Calculated properties

Within DFT (r2SCAN), Sc4Ag3Ga [R-3m, no. 166] is found to have a mean interband ε2 from 800 to 2500 nm of 12.

Within DFT (r2SCAN), SrLa3Pt8 [R3m, no. 160] is found to have a mean interband ε2 from 800 to 2500 nm of 39.